AsCd2Ge2P3 in C2, #5 (+2% axial strain along [100] at fixed cross-section) was studied in DFT-HSE06, where its calculated smallest direct gap equals 1.206 eV, its energy relative to the unstrained cell equals 3.362 meV/atom and its uniaxial stress, positive in tension equals 2.296 GPa.
Within PBE0, Mg2ZnCdSn2O8 in Imm2 is found to have a calculated smallest direct gap of 4.203 eV, a shear modulus (Hill average) of 62.66 GPa, a Young's modulus (Hill average) of 164.6 GPa, a Poisson's ratio (Hill average) of 0.314, a longitudinal speed of sound in a polycrystal of 6.301 km/s and a transverse speed of sound in a polycrystal of 3.284 km/s.